Hf2ZrC2 (No. 166) | r²SCAN | mass per unit volume: 10.32 g/cm³ | ΔE vs. competing phases: 45 meV per atom | total DOS at the Fermi energy: 0.50 per eV per atom
CaIF (P4/nmm) | r²SCAN | mass per unit volume: 4.13 g/cm³ | ΔE vs. competing phases: -1 meV per atom | E_coh: 4.46 eV per atom
ordered Mg0.5Hg0.5Te (No. 31) | r2SCAN+rVV10 | mass per unit volume: 5.86 g/cm³ | ΔE vs. competing phases: 12 meV per atom | E_coh: 2.47 eV per atom
ordered GeTe0.875Se0.125 (No. 160) | r2SCAN+rVV10 | mass per unit volume: 6.02 g/cm³ | ΔE vs. competing phases: 37 meV per atom | E_coh: 3.35 eV per atom
CsNiInF6 (Imma) | r2SCAN+U | mass per unit volume: 4.57 g/cm³ | ΔE vs. competing phases: -7 meV per atom
platinum sesquisulfide (Pt2S3) (No. 166) | optB86b-vdW | mass per unit volume: 9.02 g/cm³ | ΔE vs. competing phases: 48 meV per atom | total DOS at the Fermi energy: 0.23 per eV per atom
hexagonal UPt3 | r²SCAN | mass per unit volume: 19.17 g/cm³ | ΔE vs. competing phases: -67 meV per atom | E_coh: 6.51 eV per atom | total DOS at the Fermi energy: 1.11 per eV per atom [measured: density = 19.4 g/cm³ (hexagonal)]
YNiP2 (Pnma) | r²SCAN | mass per unit volume: 5.26 g/cm³ | ΔE vs. competing phases: 102 meV per atom | E_coh: 4.97 eV per atom | total DOS at the Fermi energy: 0.73 per eV per atom
potassium difluorophosphate (KPO2F2) (No. 62) | r²SCAN | mass per unit volume: 2.51 g/cm³ | ΔE vs. competing phases: 4 meV per atom | E_coh: 4.65 eV per atom
AuSn2P (No. 166) | r²SCAN | mass per unit volume: 8.72 g/cm³ | ΔE vs. competing phases: 35 meV per atom | E_coh: 3.39 eV per atom | total DOS at the Fermi energy: 0.30 per eV per atom
Sc2GeSe (R-3m) | r²SCAN | mass per unit volume: 4.80 g/cm³ | ΔE vs. competing phases: 2 meV per atom | E_coh: 5.04 eV per atom | total DOS at the Fermi energy: 0.15 per eV per atom
Ag6NiF12 (No. 148) | r²SCAN | mass per unit volume: 5.80 g/cm³ | ΔE vs. competing phases: 6 meV per atom | E_coh: 3.13 eV per atom | total DOS at the Fermi energy: 0.38 per eV per atom
HfNi2B2 (No. 139) | r²SCAN | mass per unit volume: 10.44 g/cm³ | ΔE vs. competing phases: 32 meV per atom | E_coh: 6.29 eV per atom | total DOS at the Fermi energy: 0.50 per eV per atom
AgCuZnGeTe4 (No. 82) | r2SCAN+rVV10 | mass per unit volume: 6.00 g/cm³ | ΔE vs. competing phases: 25 meV per atom | E_coh: 3.06 eV per atom
CaAl2O4 (P21/m) | r²SCAN | mass per unit volume: 3.63 g/cm³ | ΔE vs. competing phases: -11 meV per atom | E_coh: 6.27 eV per atom [measured: CaAl2O4 (P21/c): density = 2.98 g/cm³ (printed as relative density)]
Ra4Hf3O10 (I4/mmm) | r²SCAN | mass per unit volume: 9.70 g/cm³ | ΔE vs. competing phases: 0 meV per atom | E_coh: 6.60 eV per atom
Fe3Al2Si4 (No. 63) | r²SCAN | mass per unit volume: 5.06 g/cm³ | ΔE vs. competing phases: 26 meV per atom | E_coh: 4.68 eV per atom | total DOS at the Fermi energy: 0.17 per eV per atom
Pr2NiCoO6 (No. 14) | r2SCAN+U | mass per unit volume: 7.25 g/cm³ | ΔE vs. competing phases: -13 meV per atom
BiSb2Te4 (No. 166) | r2SCAN+rVV10 | mass per unit volume: 6.96 g/cm³ | ΔE vs. competing phases: 78 meV per atom | E_coh: 2.69 eV per atom | total DOS at the Fermi energy: 0.49 per eV per atom
Ga2SiS (No. 122) | r²SCAN | mass per unit volume: 3.85 g/cm³ | ΔE vs. competing phases: 51 meV per atom | E_coh: 3.66 eV per atom
Ag6CdF12 (No. 148) | r²SCAN | mass per unit volume: 5.80 g/cm³ | ΔE vs. competing phases: 37 meV per atom | E_coh: 2.94 eV per atom | total DOS at the Fermi energy: 0.36 per eV per atom
perovskite CaMoO3 | r2SCAN+U | mass per unit volume: 5.10 g/cm³ | ΔE vs. competing phases: 6 meV per atom [measured: density = 5.171 g/cm³ (perovskite type, X-ray cell volume)]
SrV3O7 (No. 59) | r2SCAN+U | mass per unit volume: 3.92 g/cm³ | ΔE vs. competing phases: 10 meV per atom
Sr3CrS5 (No. 193) | r²SCAN | mass per unit volume: 3.97 g/cm³ | ΔE vs. competing phases: 110 meV per atom | E_coh: 4.44 eV per atom | total DOS at the Fermi energy: 0.07 per eV per atom
aluminum oxyfluoride (AlOF) (No. 62) | r²SCAN | mass per unit volume: 3.33 g/cm³ | ΔE vs. competing phases: 35 meV per atom | E_coh: 5.96 eV per atom
MgCdTi2O6 (No. 146) | r²SCAN | mass per unit volume: 4.97 g/cm³ | ΔE vs. competing phases: 10 meV per atom | E_coh: 5.80 eV per atom
ZnW2O6 (No. 31) | r2SCAN+U | mass per unit volume: 8.41 g/cm³ | ΔE vs. competing phases: 115 meV per atom
CaAlSi2 (No. 164) | r²SCAN | mass per unit volume: 2.43 g/cm³ | ΔE vs. competing phases: 25 meV per atom | E_coh: 4.11 eV per atom | total DOS at the Fermi energy: 0.16 per eV per atom
Nb3MoSe8 (Pm) | rev-vdW-DF2 | mass per unit volume: 6.52 g/cm³ | ΔE vs. competing phases: 9 meV per atom | total DOS at the Fermi energy: 0.75 per eV per atom
Ba3Hf2O7 (No. 139) | SCAN | mass per unit volume: 7.75 g/cm³
B1 calcium telluride | r2SCAN+rVV10 | mass per unit volume: 4.35 g/cm³ | ΔE vs. competing phases: -998 meV per atom | E_coh: 4.29 eV per atom [measured: density = 4.33 g/cm³ (B1), cohesive energy = 662 kJ/mol (heats of formation)]
cubic double perovskite barium zinc tungstate | r²SCAN | mass per unit volume: 7.67 g/cm³ | ΔE vs. competing phases: -17 meV per atom | E_coh: 5.76 eV per atom